DFT results

Calculations on Sb2O5 (Cmmm) with r²SCAN yield a zz component of the Sb electric-field-gradient tensor in its principal axis system of -12.7 ×10²¹ V/m², an asymmetry parameter of the electric field gradient at Sb of 0.67, an abs(CQ) for Sb of 167 MHz and a max. NQR freq. (Sb) of 46.8 MHz.